Relaxed structures from a DFT study of the reaction O-Ti(C5H5)(NMe2)2* + H2O → O-Ti(C5H5)(NMe2)(OH)* + HNMe2 (co-reactant's ligand exchange; following O-H* + TiCp(NMe2)3 → O-Ti(C5H5)(NMe2)2* + HNMe2; the grafted Ti is bonded to one O of the surface) on α-cristobalite SiO2(101) with 4.9 single silanols per nm²

They can include metastable forms, forms that only their symmetry keeps from distorting, and reference structures, such as a clean host or a free molecule. Many lattices were held, and may come from another functional. Learned potentials proposed many of the starting structures, and made any amorphous part.

A slab (9 C, 34 H, 2 N, 65 O, 32 Si and 1 Ti atoms), relaxed in r2SCAN+rVV10 with the first 40 atoms held:
143
Lattice="12.8567 0 0 -2.0524 12.6918 0 0 0 25" pbc="T T F"
H 7.08 2.814 6
H 3.353 5.987 6
H -0.375 9.16 6
H 8.755 12.333 6
H 1.73 0.184 6.474
H 10.859 3.357 6.474
H 7.132 6.53 6.474
H 3.405 9.703 6.474
O 5.86 1.102 7.332
O 2.133 4.275 7.332
O 11.262 7.448 7.332
O 7.535 10.621 7.332
Si 6.589 2.542 7.355
Si 2.862 5.715 7.355
Si -0.866 8.888 7.355
Si 8.264 12.061 7.355
Si 2.254 0.294 7.843
O 9.266 0.518 7.774
Si 11.383 3.467 7.843
O 5.539 3.691 7.774
Si 7.656 6.64 7.843
O 1.812 6.864 7.774
Si 3.929 9.813 7.843
O 10.942 10.037 7.774
O 0 2.816 7.898
O 9.129 5.989 7.898
O 5.402 9.162 7.898
O 1.675 12.335 7.898
Si 5.232 0.017 8.345
O 2.383 1.84 8.29
Si 1.505 3.19 8.345
O 11.512 5.013 8.29
Si 10.634 6.363 8.345
O 7.785 8.186 8.29
Si 6.907 9.536 8.345
O 4.058 11.358 8.29
O 7.806 2.577 8.414
O 4.078 5.75 8.414
O 0.351 8.923 8.414
O 9.48 12.096 8.414
Si 9.109 1.722 8.846
Si 1.647 8.065 8.846
O 10.411 2.678 8.864
Si 5.379 4.894 8.852
O 6.68 5.851 8.865
O 2.954 9.017 8.87
Si 10.776 11.238 8.851
O -0.771 12.186 8.869
O 1.571 3.848 9.814
O 10.692 7.022 9.813
O 6.91 10.159 9.839
O 5.225 0.577 9.866
O 8.932 1.157 10.344
O 1.421 7.465 10.328
O 10.527 10.675 10.345
O 5.209 4.317 10.352
O 0.243 2.058 11.172
O 9.226 5.339 11.174
Si 10.026 6.743 11.247
Si 0.932 3.522 11.25
O 5.481 8.549 11.338
Si 6.297 9.953 11.319
Si 4.663 0.36 11.369
O 1.83 11.638 11.484
O -0.172 4.651 11.598
O 9.014 7.94 11.606
O 3.643 1.575 11.707
O 5.33 11.18 11.703
Si 9.48 1.389 11.849
Si 5.719 4.532 11.876
Si 1.933 7.605 11.851
O -0.304 10.14 11.937
Si 11.092 10.812 11.855
O 10.953 0.754 12.027
O 3.415 6.984 12.011
O 7.193 3.914 12.105
O 9.62 2.96 12.213
Si 12.498 1.076 12.32
Si 8.738 4.305 12.329
O 5.835 6.102 12.25
O 2.044 9.141 12.326
O -1.613 12.363 12.301
O 5.859 0.445 12.448
O 2.085 3.589 12.381
O 11.192 6.708 12.372
Si 4.923 7.431 12.365
O 7.496 9.926 12.406
Si 1.186 10.515 12.464
Si -0.376 5.795 12.724
O 8.461 0.66 12.844
Si 3.415 2.756 12.79
O 4.681 3.76 12.844
O 0.921 6.76 12.797
Si 8.8 9.047 12.769
O 10.086 10.029 12.857
Si 5.159 12.325 12.859
O -0.182 1.835 13.759
O 8.958 5.018 13.785
O 4.924 8.013 13.893
O 1.154 10.989 13.994
H 0.709 1.795 14.138
H 9.864 4.976 14.126
O -0.727 5.084 14.15
H -0.462 4.158 14.233
H 8.692 7.358 14.223
H 5.772 8.309 14.248
O 8.512 8.307 14.188
O 3.058 2.168 14.263
H -0.491 8.679 14.344
O 5.108 11.749 14.346
H 3.54 1.415 14.625
H -0.393 12.502 14.586
H 3.568 9.311 14.726
H 4.393 11.114 14.65
H 1.858 7.503 14.937
O 3.367 10.106 15.241
C 0.01 8.692 15.303
C 1.244 8.078 15.614
C -0.535 12.606 15.658
Ti 1.517 10.473 15.759
H 1.346 0.972 15.909
H -1.464 12.074 15.931
H 3.786 12.609 16.325
N 0.623 12.121 16.398
C -0.45 9.362 16.462
H -1.36 9.941 16.539
C 1.549 8.374 16.958
H 3.742 10.434 17.068
C 3.643 12.421 17.39
H 2.453 8.076 17.472
C 0.502 9.162 17.486
N 3.125 11.058 17.585
H 4.986 0.457 17.788
C 0.369 12.416 17.795
H 4.609 12.555 17.894
H 2.33 0.811 17.951
H -0.583 11.97 18.134
H 1.156 12.044 18.441
H 0.454 9.582 18.481
C 3.155 10.679 19
H 2.81 9.652 19.125
H 4.17 10.76 19.411
H 2.51 11.333 19.59

A slab (9 C, 34 H, 2 N, 65 O, 32 Si and 1 Ti atoms), relaxed in r2SCAN+rVV10 with the first 40 atoms held:
143
Lattice="12.8567 0 0 -2.0524 12.6918 0 0 0 25" pbc="T T F"
H 7.08 2.814 6
H 3.353 5.987 6
H -0.375 9.16 6
H 8.755 12.333 6
H 1.73 0.184 6.474
H 10.859 3.357 6.474
H 7.132 6.53 6.474
H 3.405 9.703 6.474
O 5.86 1.102 7.332
O 2.133 4.275 7.332
O 11.262 7.448 7.332
O 7.535 10.621 7.332
Si 6.589 2.542 7.355
Si 2.862 5.715 7.355
Si -0.866 8.888 7.355
Si 8.264 12.061 7.355
Si 2.254 0.294 7.843
O 9.266 0.518 7.774
Si 11.383 3.467 7.843
O 5.539 3.691 7.774
Si 7.656 6.64 7.843
O 1.812 6.864 7.774
Si 3.929 9.813 7.843
O 10.942 10.037 7.774
O 0 2.816 7.898
O 9.129 5.989 7.898
O 5.402 9.162 7.898
O 1.675 12.335 7.898
Si 5.232 0.017 8.345
O 2.383 1.84 8.29
Si 1.505 3.19 8.345
O 11.512 5.013 8.29
Si 10.634 6.363 8.345
O 7.785 8.186 8.29
Si 6.907 9.536 8.345
O 4.058 11.358 8.29
O 7.806 2.577 8.414
O 4.078 5.75 8.414
O 0.351 8.923 8.414
O 9.48 12.096 8.414
Si 9.109 1.722 8.847
Si 1.647 8.065 8.846
O 10.411 2.677 8.864
Si 5.38 4.894 8.851
O 6.68 5.851 8.865
O 2.954 9.017 8.869
Si 10.776 11.238 8.852
O -0.772 12.186 8.868
O 1.569 3.847 9.814
O 10.692 7.024 9.812
O 6.909 10.16 9.838
O 5.225 0.579 9.865
O 8.931 1.157 10.345
O 1.422 7.464 10.328
O 10.528 10.674 10.345
O 5.212 4.317 10.351
O 0.237 2.062 11.174
O 9.225 5.343 11.174
Si 10.026 6.747 11.246
Si 0.93 3.524 11.251
O 5.476 8.558 11.341
Si 6.297 9.959 11.318
Si 4.662 0.364 11.367
O 1.829 11.643 11.481
O -0.171 4.657 11.597
O 9.014 7.944 11.606
O 3.644 1.582 11.703
O 5.332 11.189 11.7
Si 9.478 1.392 11.85
Si 5.722 4.538 11.874
Si 1.934 7.607 11.851
O -0.304 10.143 11.939
Si 11.092 10.814 11.856
O 10.951 0.755 12.028
O 3.416 6.986 12.012
O 7.194 3.919 12.108
O 9.621 2.964 12.209
O 5.839 6.109 12.242
Si 12.495 1.078 12.321
Si 8.74 4.309 12.33
O 2.045 9.145 12.32
O -1.614 12.366 12.3
O 5.858 0.45 12.447
O 2.083 3.589 12.383
O 11.192 6.713 12.371
Si 4.923 7.434 12.366
O 7.497 9.932 12.404
Si 1.188 10.518 12.461
Si -0.376 5.8 12.724
O 8.459 0.667 12.848
Si 3.417 2.762 12.787
O 4.679 3.771 12.841
O 0.921 6.764 12.798
Si 8.798 9.052 12.769
O 10.086 10.032 12.858
Si 5.158 12.33 12.858
O -0.185 1.834 13.762
O 8.963 5.021 13.785
O 4.926 8.009 13.896
O 1.162 10.992 13.991
H 0.704 1.792 14.143
H 9.869 4.977 14.127
O -0.73 5.089 14.149
H -0.457 4.166 14.238
H 8.696 7.367 14.23
O 8.504 8.313 14.187
O 3.07 2.173 14.262
H 5.775 8.304 14.251
H -0.489 8.689 14.333
O 5.104 11.75 14.343
H 3.562 1.427 14.624
H 4.392 11.112 14.647
H -0.375 12.515 14.59
H 3.574 9.303 14.735
H 1.848 7.5 14.946
O 3.371 10.1 15.247
C 0.006 8.703 15.296
C 1.234 8.082 15.617
C -0.509 12.628 15.663
Ti 1.523 10.478 15.756
H 1.387 0.997 15.907
H -1.44 12.107 15.948
C -0.457 9.383 16.448
N 0.651 12.135 16.397
H 3.838 12.584 16.358
H -1.363 9.968 16.516
C 1.532 8.382 16.962
H 3.747 10.401 17.083
C 3.694 12.387 17.42
H 2.431 8.079 17.482
C 0.488 9.181 17.479
N 3.144 11.036 17.604
H 5.056 0.436 17.828
C 0.408 12.438 17.794
H 2.382 0.834 17.946
H 4.663 12.495 17.924
H -0.547 12.003 18.141
H 1.195 12.06 18.437
H 0.436 9.607 18.472
C 3.162 10.648 19.016
H 2.792 9.629 19.135
H 4.177 10.703 19.432
H 2.531 11.315 19.608

A slab (9 C, 34 H, 2 N, 65 O, 32 Si and 1 Ti atoms), relaxed in r2SCAN+rVV10 with the first 40 atoms held:
143
Lattice="12.8567 0 0 -2.0524 12.6918 0 0 0 25" pbc="T T F"
H 7.08 2.814 6
H 3.353 5.987 6
H -0.375 9.16 6
H 8.755 12.333 6
H 1.73 0.184 6.474
H 10.859 3.357 6.474
H 7.132 6.53 6.474
H 3.405 9.703 6.474
O 5.86 1.102 7.332
O 2.133 4.275 7.332
O 11.262 7.448 7.332
O 7.535 10.621 7.332
Si 6.589 2.542 7.355
Si 2.862 5.715 7.355
Si -0.866 8.888 7.355
Si 8.264 12.061 7.355
Si 2.254 0.294 7.843
O 9.266 0.518 7.774
Si 11.383 3.467 7.843
O 5.539 3.691 7.774
Si 7.656 6.64 7.843
O 1.812 6.864 7.774
Si 3.929 9.813 7.843
O 10.942 10.037 7.774
O 0 2.816 7.898
O 9.129 5.989 7.898
O 5.402 9.162 7.898
O 1.675 12.335 7.898
Si 5.232 0.017 8.345
O 2.383 1.84 8.29
Si 1.505 3.19 8.345
O 11.512 5.013 8.29
Si 10.634 6.363 8.345
O 7.785 8.186 8.29
Si 6.907 9.536 8.345
O 4.058 11.358 8.29
O 7.806 2.577 8.414
O 4.078 5.75 8.414
O 0.351 8.923 8.414
O 9.48 12.096 8.414
Si 9.098 1.719 8.847
Si 1.647 8.065 8.848
O 10.41 2.665 8.869
Si 5.378 4.893 8.857
O 6.683 5.846 8.866
O 2.955 9.015 8.868
Si 10.782 11.241 8.855
O -0.773 12.196 8.864
O 5.226 0.653 9.841
O 1.56 3.838 9.816
O 10.654 6.977 9.84
O 7.015 10.141 9.827
O 8.819 1.143 10.327
O 1.412 7.484 10.337
O 5.187 4.341 10.365
O 10.611 10.692 10.366
O 0.139 2.128 11.199
O 5.552 8.447 11.227
O 1.837 11.6 11.245
Si 4.657 0.333 11.32
Si 0.915 3.549 11.258
O 9.281 5.272 11.294
Si 10.041 6.704 11.308
Si 6.353 9.855 11.261
O 5.327 11.066 11.532
O -0.118 4.734 11.616
O 9.025 7.9 11.686
Si 9.4 1.278 11.827
O 3.623 1.477 11.82
Si 1.961 7.636 11.848
O 10.882 0.644 11.853
Si 5.696 4.509 11.896
Si -1.748 10.881 11.896
O 3.441 7.009 11.967
O 7.168 3.872 12.078
O -0.275 10.259 12.118
Si 12.368 1.102 12.289
O 9.542 2.827 12.279
O 2.074 9.184 12.3
O -1.659 12.44 12.337
O 5.862 0.308 12.401
O 2.092 3.558 12.361
Si 8.711 4.216 12.39
O 5.798 6.058 12.356
O 11.221 6.704 12.415
Si 4.954 7.436 12.35
O 7.482 9.861 12.413
Si 1.284 10.594 12.392
Si 5.129 12.121 12.737
O 8.434 0.457 12.833
Si 3.389 2.715 12.835
O 4.672 3.699 12.849
Si -0.318 5.844 12.784
O 0.971 6.831 12.847
Si 8.832 9.056 12.813
O 10.083 10.078 12.849
O 12.397 1.797 13.759
H 12.032 2.687 13.845
O 5.07 8.113 13.824
O 1.554 11.285 13.824
O 8.837 4.832 13.887
H 5.023 9.08 13.905
O 4.982 11.213 14.072
H 9.722 5.03 14.218
O -0.615 5.115 14.196
O 8.723 8.439 14.305
O 3.067 2.29 14.367
H 8.02 7.801 14.46
H 5.124 0.937 14.656
H 0.148 4.77 14.732
H -0.88 12.088 14.737
H 3.039 1.396 14.79
H 2.128 8.392 14.762
H 4.4 11.493 14.827
H 1.944 3.456 15.151
H -0.362 9.223 15.336
H 6.732 1.043 15.366
H 0.772 0.913 15.537
C 5.674 0.839 15.589
O 1.407 4.135 15.614
C 1.824 8.914 15.658
Ti 1.786 11.322 15.659
C -0.813 12.626 15.685
H 2.034 4.828 15.847
C 0.514 9.357 15.959
N 2.632 0.086 16.095
N 3.468 12.188 16.159
H 5.325 1.616 16.282
H -1.403 12.083 16.439
H 3.747 9.174 16.724
C 2.678 9.34 16.693
H 5.437 12.205 16.916
H 2.297 1.82 17.246
C 0.56 10.041 17.2
C 4.408 12.028 17.258
C 2.717 0.809 17.353
H 3.754 0.897 17.683
C 1.898 10.037 17.651
H -0.28 10.501 17.702
H 4.361 11.029 17.687
H 6.254 0.064 18.058
H 2.145 0.303 18.147
H 2.26 10.505 18.556

A slab (9 C, 34 H, 2 N, 65 O, 32 Si and 1 Ti atoms), relaxed in r2SCAN+rVV10 with the first 40 atoms held:
143
Lattice="12.8567 0 0 -2.0524 12.6918 0 0 0 25" pbc="T T F"
H 7.08 2.814 6
H 3.353 5.987 6
H -0.375 9.16 6
H 8.755 12.333 6
H 1.73 0.184 6.474
H 10.859 3.357 6.474
H 7.132 6.53 6.474
H 3.405 9.703 6.474
O 5.86 1.102 7.332
O 2.133 4.275 7.332
O 11.262 7.448 7.332
O 7.535 10.621 7.332
Si 6.589 2.542 7.355
Si 2.862 5.715 7.355
Si -0.866 8.888 7.355
Si 8.264 12.061 7.355
Si 2.254 0.294 7.843
O 9.266 0.518 7.774
Si 11.383 3.467 7.843
O 5.539 3.691 7.774
Si 7.656 6.64 7.843
O 1.812 6.864 7.774
Si 3.929 9.813 7.843
O 10.942 10.037 7.774
O 0 2.816 7.898
O 9.129 5.989 7.898
O 5.402 9.162 7.898
O 1.675 12.335 7.898
Si 5.232 0.017 8.345
O 2.383 1.84 8.29
Si 1.505 3.19 8.345
O 11.512 5.013 8.29
Si 10.634 6.363 8.345
O 7.785 8.186 8.29
Si 6.907 9.536 8.345
O 4.058 11.358 8.29
O 7.806 2.577 8.414
O 4.078 5.75 8.414
O 0.351 8.923 8.414
O 9.48 12.096 8.414
Si 9.098 1.717 8.847
Si 1.647 8.066 8.846
O 10.41 2.665 8.869
Si 5.38 4.894 8.859
O 6.684 5.847 8.867
O 2.955 9.016 8.868
Si 10.782 11.239 8.854
O -0.775 12.199 8.865
O 5.237 0.661 9.837
O 1.515 3.813 9.835
O 10.653 7.013 9.819
O 7.026 10.144 9.825
O 8.82 1.131 10.321
O 1.416 7.484 10.335
O 5.205 4.352 10.377
O 10.625 10.663 10.356
O 5.561 8.461 11.227
O 1.814 11.638 11.24
Si 4.664 0.352 11.314
Si 0.925 3.584 11.316
O 9.346 5.284 11.285
Si 10.048 6.742 11.287
Si 6.364 9.868 11.259
O 0.164 2.163 11.38
O 5.337 11.082 11.516
O -0.083 4.782 11.7
O 8.989 7.903 11.662
O 10.891 0.615 11.824
Si 9.42 1.274 11.815
O 3.648 1.515 11.804
Si 1.984 7.666 11.835
Si 5.737 4.533 11.902
Si -1.734 10.858 11.885
O 3.453 7.016 11.953
O 7.216 3.922 12.082
O -0.259 10.239 12.122
O 9.565 2.826 12.236
O 2.127 9.222 12.25
O -1.641 12.417 12.305
O 5.865 0.31 12.399
Si 12.348 1.06 12.363
O 2.151 3.624 12.374
Si 8.772 4.227 12.379
O 5.812 6.081 12.365
O 11.25 6.826 12.361
Si 4.96 7.455 12.35
O 7.486 9.879 12.418
Si 1.296 10.604 12.376
Si 5.144 12.134 12.724
O 8.442 0.474 12.828
Si 3.435 2.75 12.821
Si -0.322 5.955 12.798
Si 8.83 9.052 12.802
O 10.09 10.062 12.838
O 4.736 3.7 12.867
O 0.986 6.912 12.861
O 5.05 8.141 13.82
O 1.579 11.28 13.818
O 12.157 1.604 13.867
O 8.942 4.842 13.874
H 5.044 9.109 13.891
O 5.004 11.217 14.054
H 9.848 4.981 14.184
H -0.138 2.266 14.304
O 3.067 2.277 14.343
O -0.707 5.356 14.25
O 8.73 8.415 14.286
H 8.144 7.66 14.399
H 5.164 0.939 14.627
H 3.122 1.377 14.739
H -0.086 4.721 14.66
H 2.346 8.376 14.7
H 4.456 11.514 14.827
H -0.826 12.047 14.755
H 1.745 3.082 15.011
O 0.854 3.403 15.301
H -0.171 9.093 15.314
H 6.755 1.106 15.353
C 5.704 0.867 15.57
C 2.029 8.88 15.601
Ti 1.889 11.283 15.638
H 0.785 0.787 15.683
C -0.75 12.514 15.739
C 0.707 9.261 15.926
N 2.697 0.006 16.122
N 3.536 12.215 16.144
H 5.322 1.637 16.254
H 0.82 3.307 16.257
H -1.298 11.895 16.465
H 3.955 9.211 16.639
C 2.88 9.331 16.627
H 5.508 12.297 16.886
C 0.741 9.933 17.174
C 4.488 12.083 17.236
H 2.369 1.701 17.335
C 2.795 0.687 17.398
C 2.085 9.981 17.607
H 3.836 0.779 17.713
H -0.11 10.348 17.696
H 4.48 11.081 17.66
H 6.317 0.108 18.041
H 2.241 0.155 18.189
H 2.439 10.455 18.512

A slab (9 C, 34 H, 2 N, 65 O, 32 Si and 1 Ti atoms), relaxed in r2SCAN+rVV10 with the first 40 atoms held:
143
Lattice="12.8567 0 0 -2.0524 12.6918 0 0 0 25" pbc="T T F"
H 7.08 2.814 6
H 3.353 5.987 6
H -0.375 9.16 6
H 8.755 12.333 6
H 1.73 0.184 6.474
H 10.859 3.357 6.474
H 7.132 6.53 6.474
H 3.405 9.703 6.474
O 5.86 1.102 7.332
O 2.133 4.275 7.332
O 11.262 7.448 7.332
O 7.535 10.621 7.332
Si 6.589 2.542 7.355
Si 2.862 5.715 7.355
Si -0.866 8.888 7.355
Si 8.264 12.061 7.355
Si 2.254 0.294 7.843
O 9.266 0.518 7.774
Si 11.383 3.467 7.843
O 5.539 3.691 7.774
Si 7.656 6.64 7.843
O 1.812 6.864 7.774
Si 3.929 9.813 7.843
O 10.942 10.037 7.774
O 0 2.816 7.898
O 9.129 5.989 7.898
O 5.402 9.162 7.898
O 1.675 12.335 7.898
Si 5.232 0.017 8.345
O 2.383 1.84 8.29
Si 1.505 3.19 8.345
O 11.512 5.013 8.29
Si 10.634 6.363 8.345
O 7.785 8.186 8.29
Si 6.907 9.536 8.345
O 4.058 11.358 8.29
O 7.806 2.577 8.414
O 4.078 5.75 8.414
O 0.351 8.923 8.414
O 9.48 12.096 8.414
Si 1.641 8.065 8.846
Si 9.107 1.721 8.853
O 10.409 2.675 8.866
Si 5.375 4.892 8.87
O 6.682 5.843 8.867
O 2.957 9.006 8.871
Si 10.783 11.24 8.85
O -0.773 12.196 8.865
O 5.232 0.63 9.847
O 1.555 3.887 9.79
O 10.658 6.996 9.829
O 6.991 10.119 9.841
O 1.33 7.498 10.325
O 8.919 1.155 10.354
O 5.18 4.366 10.395
O 10.608 10.672 10.353
O 0.178 2.107 11.108
Si 0.902 3.555 11.216
O 9.223 5.306 11.239
Si 4.656 0.314 11.328
Si 10.018 6.718 11.277
O 5.533 8.439 11.268
Si 6.326 9.857 11.281
O 1.853 11.571 11.283
O -0.173 4.699 11.59
O 5.316 11.079 11.554
O 9.009 7.921 11.656
O 3.611 1.47 11.77
O 3.37 6.971 11.843
Si 1.892 7.619 11.83
Si 9.43 1.342 11.88
Si -1.731 10.875 11.874
Si 5.631 4.508 11.952
O 10.931 0.78 12.067
O -0.275 10.227 12.107
O 7.127 3.942 12.156
Si 12.479 1.143 12.294
O 9.492 2.9 12.305
O 2.081 3.582 12.31
Si 4.841 7.42 12.327
O 2.06 9.147 12.329
O -1.616 12.44 12.272
O 5.861 0.322 12.409
Si 8.679 4.292 12.39
O 5.692 6.057 12.445
O 11.189 6.718 12.393
O 7.468 9.874 12.431
Si 1.279 10.575 12.438
Si -0.373 5.816 12.747
O 8.447 0.487 12.833
Si 3.325 2.674 12.816
O 0.917 6.793 12.829
Si 8.832 9.072 12.78
O 10.063 10.114 12.83
Si 5.136 12.156 12.758
O 4.629 3.639 12.886
O -0.154 1.95 13.7
O 8.901 5.007 13.842
O 4.777 8.154 13.792
H 4.345 9.024 13.776
O 1.52 11.243 13.869
H 0.778 2 13.991
O 4.919 11.362 14.14
O 2.765 2.142 14.243
H -0.476 4.14 14.209
H 9.811 4.991 14.177
O -0.716 5.076 14.156
H 8.621 7.446 14.304
O 8.693 8.409 14.264
H 5.629 10.88 14.631
H 4.935 0.685 14.715
H 2.945 1.31 14.737
H 2.229 8.342 14.833
H -1.014 11.807 14.775
H 5.94 8.904 15.137
H -0.322 9.037 15.28
H 6.516 0.856 15.448
H 7.325 9.453 15.375
H 0.48 0.585 15.589
O 6.395 9.648 15.566
C 5.452 0.721 15.677
C 1.858 8.848 15.713
C -0.999 12.352 15.722
Ti 1.694 11.25 15.751
C 0.51 9.207 15.952
N 0.367 12.636 16.133
H 5.102 1.604 16.232
N 3.192 12.186 16.436
H -1.54 11.753 16.473
C 2.634 9.3 16.798
H 3.708 9.208 16.889
H 5.203 11.976 17.003
H 1.895 1.685 17.203
C 0.453 9.868 17.202
C 2.421 0.73 17.355
C 4.203 12.049 17.456
H 3.442 0.94 17.676
C 1.763 9.932 17.723
H -0.434 10.27 17.67
H 6.259 0.234 18.122
H 4.044 11.162 18.067
H 1.905 0.205 18.177
H 2.046 10.404 18.653

A slab (9 C, 34 H, 2 N, 65 O, 32 Si and 1 Ti atoms), relaxed in r2SCAN+rVV10 with the first 40 atoms held:
143
Lattice="12.8567 0 0 -2.0524 12.6918 0 0 0 25" pbc="T T F"
H 7.08 2.814 6
H 3.353 5.987 6
H -0.375 9.16 6
H 8.755 12.333 6
H 1.73 0.184 6.474
H 10.859 3.357 6.474
H 7.132 6.53 6.474
H 3.405 9.703 6.474
O 5.86 1.102 7.332
O 2.133 4.275 7.332
O 11.262 7.448 7.332
O 7.535 10.621 7.332
Si 6.589 2.542 7.355
Si 2.862 5.715 7.355
Si -0.866 8.888 7.355
Si 8.264 12.061 7.355
Si 2.254 0.294 7.843
O 9.266 0.518 7.774
Si 11.383 3.467 7.843
O 5.539 3.691 7.774
Si 7.656 6.64 7.843
O 1.812 6.864 7.774
Si 3.929 9.813 7.843
O 10.942 10.037 7.774
O 0 2.816 7.898
O 9.129 5.989 7.898
O 5.402 9.162 7.898
O 1.675 12.335 7.898
Si 5.232 0.017 8.345
O 2.383 1.84 8.29
Si 1.505 3.19 8.345
O 11.512 5.013 8.29
Si 10.634 6.363 8.345
O 7.785 8.186 8.29
Si 6.907 9.536 8.345
O 4.058 11.358 8.29
O 7.806 2.577 8.414
O 4.078 5.75 8.414
O 0.351 8.923 8.414
O 9.48 12.096 8.414
Si 9.099 1.719 8.843
O 10.41 2.666 8.869
Si 5.381 4.893 8.857
O 6.682 5.85 8.866
Si 1.651 8.067 8.854
O 2.956 9.019 8.867
Si 10.776 11.237 8.852
O -0.775 12.192 8.868
O 1.523 3.816 9.835
O 10.684 7.014 9.818
O 6.991 10.174 9.817
O 5.235 0.624 9.851
O 8.814 1.144 10.319
O 10.558 10.645 10.338
O 5.218 4.331 10.367
O 1.465 7.497 10.356
O 9.317 5.28 11.218
O 5.535 8.47 11.181
Si 6.314 9.891 11.242
Si 4.65 0.368 11.337
Si 0.938 3.574 11.317
Si 10.048 6.724 11.265
O 1.779 11.668 11.337
O 0.19 2.144 11.362
O 8.989 7.891 11.623
O 5.283 11.089 11.551
O -0.091 4.764 11.691
O 10.891 0.626 11.803
Si 9.427 1.295 11.805
O 3.662 1.576 11.757
Si 5.745 4.527 11.89
Si 1.97 7.699 11.882
Si 11.077 10.827 11.86
O -0.312 10.182 12.028
O 7.224 3.924 12.105
O 3.451 7.083 12.088
O 9.586 2.847 12.23
Si 12.356 1.049 12.341
O 5.842 6.093 12.292
Si 4.994 7.463 12.334
O 2.083 9.25 12.305
O -1.665 12.385 12.27
O 5.853 0.355 12.426
O 2.149 3.633 12.388
Si 8.784 4.241 12.351
O 11.21 6.772 12.387
O 7.453 9.891 12.39
Si 1.201 10.608 12.424
Si 5.136 12.187 12.734
O 8.441 0.511 12.817
Si 3.443 2.762 12.833
Si -0.331 5.924 12.8
Si 8.775 9.033 12.752
O 10.046 10.031 12.835
O 4.735 3.737 12.872
O 0.953 6.909 12.86
O 12.162 1.595 13.84
O 9.025 4.919 13.818
O 5.176 8.214 13.781
O 1.308 11.225 13.899
H 9.939 4.886 14.142
H 6.073 8.191 14.146
H 4.952 10.434 14.069
O 5.025 11.396 14.15
O 8.449 8.324 14.187
H -0.095 2.198 14.319
O 3.071 2.238 14.318
O -0.693 5.307 14.254
H 8.764 7.418 14.294
H -0.076 4.658 14.649
H 1.41 0.108 14.821
H 10.763 11.796 14.76
H 3.358 1.419 14.868
H 2.788 8.827 14.856
H 1.757 2.976 14.985
H 5.668 0.254 15.257
O 0.866 3.301 15.29
C -1.336 12.213 15.43
C 2.513 9.277 15.8
Ti 1.192 11.238 15.756
H 5.308 1.87 15.891
H 0.203 0.211 16.117
N 3.764 0.448 16.143
C 5.183 0.792 16.073
H 10.498 9.937 16.111
H 4.143 10.761 16.129
H 0.825 3.131 16.236
N -0.653 11.157 16.164
H 0.574 8.297 16.272
C 1.347 9.002 16.547
C 3.234 10.29 16.473
C -1.623 10.32 16.833
H 5.713 0.551 17.007
H 3.247 2.241 17.128
H 2.076 0.907 17.319
C 3.139 1.152 17.254
H -1.154 9.469 17.324
C 2.521 10.633 17.644
H 10.677 10.893 17.589
C 1.358 9.84 17.693
H 3.605 0.895 18.219
H 2.803 11.394 18.359
H 0.597 9.891 18.458
